crystal & case & theory & remark & ΔEB(Zn 1s, initial state) with respect to the pristine-film Zn average [eV] & change in the atom's initial-state Zn 1s binding energy on introducing the defect [eV] \\
\hline
amorphous InGaZnO4 (cooled at 3 K/ps) & Zn atom (neighbours O at 1.91, 1.96 and 2.00 Å; H at 1.64 Å; nearest metal Zn at 2.56 Å; 1.64 Å from the defect) at interstitial H (charge -1; as H on metal; nearest metals Zn at 1.6 Å, Zn at 1.8 Å, Ga at 2.8 Å, Ga at 3.0 Å and In at 3.1 Å) & r²SCAN & not checked against measurements; a learned potential made the glass; usually not the lowest form at this charge; without the cell's charged background, about 0.2 eV higher per unit of positive charge; with the core hole its sign may differ & 0.46 & 0.18 \\